Within r2SCANh, the neutral vanadium self-interstitial in trigonal VPbAsO$_{6}$ in P312, trigonal (27-atom supercell) (remark: doubtful: the run may have ended in a false, metastable or unconverged electronic or spin state) is found to have a computed widest gap near the Fermi level of 0.945 eV and a computed gap between filled and empty levels of 0.000 eV.

Within HSE06, a neutral missing phosphorus atom (next to 3 Al and 1 Ga) in rhombohedral ordered Ga$_{0.25}$Al$_{0.75}$P$_{0.5}$As$_{0.5}$ in R3m, rhombohedral (32-atom supercell) is found to have a computed widest gap near the Fermi level of 0.974 eV and a computed gap between filled and empty levels of 0.000 eV.